Crystal; Symmetry; Theory; Bulk modulus [GPa]
rhombohedral Na2Li2CaBi2; No. 166; PET-OMAD-S (machine-learned potential); 24